orthorhombic Ag$_2$ZnIn$_2$S$_5$ (#20), temperature: 900, carriers: holes, doping: 19 by r2SCAN -> AMSET hole mobility along the second-best axis at 900 K 2 cm2/V·s, polar optical phonon (POP) fraction of intrinsic hole scattering at 900 K 89 %, polar optical phonon scattering rate of holes in the pure crystal at 900 K 360.9 per ps, hole mobility at p = 10¹⁹ cm⁻³ and 900 K (AMSET) 1 cm2/V·s, electrical conductivity σ computed with AMSET for 10¹⁹ cm⁻³ hole doping at 900 K 2 S/cm, maximum p-type power factor along the best axis at 900 K from AMSET 7.1 μW/(cm K²)